Simulation summary

GaZn6AgBa2 (#12) was studied in r²SCAN, where its nearest neighbours (Zn–Zn) equals 2.57 Å, its nearest neighbours (Zn–Ga) equals 2.58 Å, its nearest neighbours (Ag–Zn) equals 2.66 Å and its nearest neighbours (Ba–Zn) equals 3.39 Å.
Within r2SCAN+U, Mn3O4F2 (#12) is found to have an elastic constant (C11) of 328 GPa, an elastic constant (C12) of 35.6 GPa, an elastic constant (C13) of 135 GPa, an elastic constant (C22) of 433 GPa, an elastic constant (C23) of 125 GPa and an elastic constant (C33) of 355 GPa.
Within r²SCAN, GdRh3C (Pm-3m) is found to have a shear modulus of 75.2 GPa, a Young's modulus of 201 GPa, a Poisson ratio of 0.34, a density of 11 g/cm³, a hydrostatic bulk modulus of 210 GPa and a universal anisotropy index of 0.00.
Pt5Rh2Fe (#69) was studied in r²SCAN, where its formation energy equals -0.13 eV per atom.
Within r²SCAN, Sn4CuRu (#140) is found to have a reflectance (450 nm) of 58 %, a reflectance (550 nm) of 56 %, a reflectance (633 nm) of 53 % and a reflectance (650 nm) of 52 %.
Within r²SCAN, BaPd3Al2 (P6/mmm) is found to have an interband ε2 (0.5 eV) of 37, an interband ε2 (0.75 eV) of 33, an interband ε2 (1 eV) of 27, an interband ε2 (1.25 eV) of 39, an interband ε2 (1.5 eV) of 20 and an interband ε2 (2 eV) of 11.
Within r²SCAN, AmLuRa2O6 (#225) is found to have a sizes of spin moments (with spin-orbit coupling, Am) of 3.78 μB.
Sr3GeCl2 (#71) was studied in r2SCAN with spin–orbit coupling, where its valence spin splitting equals 0.00 meV, its valence spin splitting coefficient α equals 0.00 eV Å, its conduction spin splitting equals 0.00 meV and its conduction spin splitting coefficient α equals 0.00 eV Å.